## KCl3 (space group P-1), Te substituting for Cl (4-fold site), 1 in 24
r²SCAN results
ΔE_sub: 0.51 eV

## NbS2Br2, I at the Br position in a sheet, 1 in 12
MACE-MPA-0 (machine-learned potential) results
ΔE_sub: 0.54 eV

## Ti2Ru (space group No. 123), Ag at the Ru position, 1 in 8
r²SCAN results
ΔE_sub: 2.32 eV

## Al2O3 (space group Pm), F substituting for O (site 8 of 9), 1 in 18
MS-PBEl results
remark: doubtful: it includes the strain energy of another functional's geometry
ΔE_sub: 2.87 eV

## SrMgAu2Ga2 (space group P-3m1), In substituting for Mg, 1 in 9
PBEsol results
remark: doubtful
ΔE_sub: 0.83 eV

## Y3RuO7 (space group No. 20), Ir at the Ru position, 1 in 4
r²SCAN results
remark: not the ground state; doubtful
ΔE_sub: 1.36 eV

## FeIr2Pt (space group I-4m2), Mn substituting for Fe, 1 in 8
PBEsol results
ΔE_sub: -0.32 eV

## BC8 Si, substitutional Mg, 1 in 64
PET-OMat-S (machine-learned potential) results
ΔE_sub: 1.01 eV

## In4SnSe8 (space group No. 160), Br at the Se position (next to 3 In), 1 in 16
MACE-MPA-0 (machine-learned potential) results
ΔE_sub: -0.97 eV

## HfZrTiTe6 (space group No. 156), Ta at the Hf position, 1 in 4
rev-vdW-DF2 results
remark: doubtful: it includes the strain energy of another functional's geometry
ΔE_sub: 1.78 eV

## Ba2ThAg2Se5 (space group C2/m), La substituting for Ba, 1 in 6
BEEF-vdW results
remark: doubtful: it includes the strain energy of another functional's geometry
ΔE_sub: 0.77 eV

## Hf2MnCo3 (space group No. 194), Zr at the Hf position, 1 in 12
r²SCAN results
remark: not the ground state
ΔE_sub: 0.15 eV

## Sc3Si2 (space group No. 127), Al at the Si position, 1 in 12
HSE06 results
ΔE_sub: 1.12 eV

## L12 Pt3Ag (space group No. 221), Ca at the Ag position, 1 in 8
r²SCAN results
ΔE_sub: -2.30 eV

## M-type LuTaO4 (space group C2/c), Al substituting for Ta, 1 in 4
r²SCAN results
remark: doubtful
ΔE_sub: 5.53 eV

## CoPdSi (space group No. 129), Ga at the Si position, 1 in 8
r²SCAN results
ΔE_sub: 0.47 eV

## Mg3Cd3S4Te2 (space group No. 156), Se at the Te position (next to 1 Cd and 3 Mg), 1 in 8
HSE06 results
remark: doubtful: it includes the strain energy of another functional's geometry
ΔE_sub: -0.86 eV

## SrLa2Bi9 (space group No. 123), Ge at the Bi position (site 2 of 4), 1 in 18
r²SCAN results
ΔE_sub: 0.58 eV

## Mg3La2Zn3 (space group No. 160), Ni at the Zn position (site 1 of 3), 1 in 12
BEEF-vdW results
remark: doubtful: it includes the strain energy of another functional's geometry
ΔE_sub: 0.23 eV

## HfCoIn5 (space group No. 123), Cd at the In position (12-fold site), 1 in 20
rev-vdW-DF2 results
remark: doubtful: it includes the strain energy of another functional's geometry
ΔE_sub: -0.28 eV

## rock-salt TiN (space group Fm-3m), Ni substituting for Ti, 1 in 16
r2SCAN+rVV10 results
ΔE_sub: 4.42 eV

## CrIrGa2 (space group No. 225), Si at the Ga position, 1 in 16
r2SCAN+rVV10 results
remark: doubtful: it includes the strain energy of another functional's geometry
ΔE_sub: 0.34 eV

## ZrPtGe (space group No. 186), Ga at the Ge position, 1 in 12
PET-OMat-S (machine-learned potential) results
ΔE_sub: 0.00 eV

## Sr2AuAl7 (space group No. 99), Ni at the Al position (site 1 of 5), 1 in 28
r²SCAN results
ΔE_sub: 0.04 eV

## NbRh (space group No. 51), Ag at the Rh position (site 1 of 2), 1 in 12
rev-vdW-DF2 results
remark: doubtful: it includes the strain energy of another functional's geometry
ΔE_sub: 1.61 eV

## In2Ga4PAs5 (space group No. 8), Al at the In position (next to 2 As and 2 P), 1 in 6
SevenNet-l3i5 (machine-learned potential) results
ΔE_sub: -0.66 eV

## LaZnIn (space group No. 186), Ag at the In position, 1 in 8
HSE06 results
ΔE_sub: 1.18 eV

## SrSc2Te4 (space group No. 11), Y at the Sr position, 1 in 4
rev-vdW-DF2 results
remark: doubtful: it includes the strain energy of another functional's geometry
ΔE_sub: 0.44 eV

## α-GeSe, Sn at the Se position, 1 in 16
LDA results
remark: doubtful: it includes the strain energy of another functional's geometry
ΔE_sub: 1.67 eV

## Pb4Sn4Se3Te5 (space group No. 8), Ge at the Pb position (site 1 of 3), 1 in 8
vdW-DF2 results
remark: doubtful: it includes the strain energy of another functional's geometry
ΔE_sub: 0.58 eV

## AgCu2GaS4 (space group No. 121), As at the S position, 1 in 16
SOGGA11 results
remark: doubtful: it includes the strain energy of another functional's geometry
ΔE_sub: 0.79 eV

## BaAu2AlSn (space group Cmme), Si substituting for Sn, 1 in 6
PET-MAD-S 1.6 (machine-learned potential) results
ΔE_sub: 0.79 eV